Simulation summary

Within PBE+D3, orthorhombic AuCuSn$_2$ in Pmma, orthorhombic is found to have a density of states within about 0.2 eV of the Fermi energy of 0.347 states/eV per atom.
Within GGA-PBE, tetragonal ordered In$_{0.5}$Al$_{0.5}$P in P$\bar{4}$m2, tetragonal is found to have a K$_0$ of 71 GPa.